Compound, Space group, System, Functional, Result
TiSi, Cmmm, -, PW91, electronic density of states near the Fermi level (within about 0.2 eV) 0.582 states/eV per atom; Fermi velocity averaged over the Fermi surface 4.382 10⁵ m/s
Ag₃AuCu₂Sn₂, No. 38, under 15 GPa pressure, PBE+D3, electronic density of states near the Fermi level (within about 0.2 eV) 0.249 states/eV per atom
copper gallium ditelluride, No. 160, -, r2SCAN, electronic density of states near the Fermi level (within about 0.2 eV) 0.152 states/eV per atom; Fermi velocity averaged over the Fermi surface 3.872 10⁵ m/s; E − E(I4̄2d) 60.22 meV/atom
SrCa, Pm-3m, -, r2SCAN, electronic density of states near the Fermi level (within about 0.2 eV) 1.628 states/eV per atom; Fermi velocity averaged over the Fermi surface 3.069 10⁵ m/s; E − E(Pmma) 12.18 meV/atom
NbWO₄, No. 65, "(001) biaxial strain, ε = +3%", LAK, electronic density of states near the Fermi level (within about 0.2 eV) 0.492 states/eV per atom
InAlAsSb, No. 156, "ε = -3% along [112̄0], all other strain components zero", r2SCAN, electronic density of states near the Fermi level (within about 0.2 eV) 0.015 states/eV per atom
PtNiSi2, Pmn21, +2.4% uniaxial strain along [100], PBE, electronic density of states near the Fermi level (within about 0.2 eV) 0.255 states/eV per atom
zirconium(III) nitride, No. 225, in the unit cell of TiN, SCAN, electronic density of states near the Fermi level (within about 0.2 eV) 0.249 states/eV per atom; Fermi velocity averaged over the Fermi surface 12.55 10⁵ m/s
HfRuN₂, No. 187, in the unit cell of HfZrN₂, PBEsol, electronic density of states near the Fermi level (within about 0.2 eV) 0.836 states/eV per atom
PbSi₅, No. 156, -, MS2, electronic density of states near the Fermi level (within about 0.2 eV) 0.085 states/eV per atom
Sn₃Ge₃Si₂, No. 156, "(112̄0) biaxial strain, ε = -1%", PBEsol, electronic density of states near the Fermi level (within about 0.2 eV) 0.079 states/eV per atom; strain-induced change in total energy 2.158 meV/atom; ⟨σ∥⟩ (tension positive) -1.240 GPa
NaPt₄Sb₂, No. 166, in the unit cell of NaCu₄Sb₂, r2SCAN, electronic density of states near the Fermi level (within about 0.2 eV) 0.550 states/eV per atom
NbPtSe4, P2/m, at 6 GPa, LDA, electronic density of states near the Fermi level (within about 0.2 eV) 0.684 states/eV per atom
ZrTaAlC, P-3m1, -, r2SCAN, electronic density of states near the Fermi level (within about 0.2 eV) 0.321 states/eV per atom
CoNi₂Ge₆, No. 164, -, PBE, electronic density of states near the Fermi level (within about 0.2 eV) 0.376 states/eV per atom
PbSi₃C₂Ge₂, No. 8, -, MS2, electronic density of states near the Fermi level (within about 0.2 eV) 0.248 states/eV per atom